First-principles data

r²SCAN predicts that a (110)-oriented Rb3As2 surface (space group C2/c) (18.9 Å film) has a work function φ of 1.86 eV.

HSE06+D3(BJ) gives NbW3S8 (space group Pm) a DOS within ~0.4 eV of E_F of 0.200 states/eV per atom.

HSE06 gives Cs4CuNi3As4 (space group P1) a calculated band-gap energy of 0.00 eV.

HSE06 predicts that a two-dimensional (2D) nanosheet of CoTeBr (space group Pmmn) (1 layer) (remark: doubtful: it includes the strain energy of another functional's geometry) has an E_f of -0.38 eV per atom.

r2SCAN+D4 gives a neutral missing arsenic atom in InGa3P3As (space group Amm2) (32-atom cell) a calculated maximum gap around the Fermi energy of 0.384 eV and a calculated highest occupied to lowest unoccupied eigenvalue gap of 0.000 eV.

HSE06 gives the (110) surface of inverse Heusler Fe2CoSi (space group F-43m) (7.8 Å film) (remark: doubtful) a DOS within ~0.2 eV of E_F of 0.170 states/eV per atom and a spin polarization near E_F of 78.54 %.

HISS predicts that the (001) surface of Ti5TaRu6 (space group Immm) (19.5 Å film) has a DOS within ~0.2 eV of E_F of 0.347 states/eV per atom.

r²SCAN gives η2-AlCu a DOS within ~0.4 eV of E_F of 0.196 states/eV per atom.

LDA gives aluminum-site rhodium (4-fold site) in rhombohedral aluminum carbide (1 in 28) (remark: doubtful: it includes the strain energy of another functional's geometry) an energy of substitution of 3.82 eV.

r²SCAN predicts that a neutral silver-on-indium antisite in Mg3AgIn (space group Pm-3m) (30-atom cell) has a DOS within ~0.4 eV of E_F of 0.310 states/eV per atom.

vdW-DF predicts that the (11-20) surface of BaNi2Ge (space group R-3m) (4.1 Å film) has a calculated band-gap energy of 0.00 eV.

HLE16 gives W3MoS2Se6 (space group Cm) a calculated maximum gap around the Fermi energy of 1.142 eV and a calculated highest occupied to lowest unoccupied eigenvalue gap of 1.142 eV.

GGA-PBEsol predicts that a neutral boron interstitial in ScHf6N8 (space group Fm-3m) (60-atom cell, from the pure elements) (remark: doubtful) has a formation energy E_f of 0.51 eV.

r²SCAN predicts that Cl substituting for O in a sheet of NiO2 (1 in 24) (remark: doubtful: differences from other cells or methods may come from unequal k-meshes, smearings or other settings) has a max. atomic spin moment m_s of 0.295 μ_B.

r²SCAN gives a neutral O vacancy in Fr5PtPoO2 (space group P4/mmm) (36-atom cell, from the pure elements) a formation energy E_f of 3.45 eV.

r²SCAN gives Zr6Mo3W (space group Amm2) an E_f of 0.10 eV per atom.